| Formula | Symmetry | Case | Functional | Result |
|---|---|---|---|---|
| orthorhombic GaHo₆Ni₂ (011) | Immm | spin polarization neglected | DFT-r2SCAN | vacuum work function 3.22 eV |
| orthorhombic CaLiSb (102) | Pnma | - | r²SCAN+rVV10 | surface energy per unit area 0.84 J m⁻² |
| tetragonal CoLaSb₂ (112) | P4/nmm | - | r²SCAN+rVV10 | surface energy per unit area 1.10 J m⁻² |
| Mn3ZnC | Pm-3m | - | DFT-r2SCAN | volume 12.5 Å³ per atom |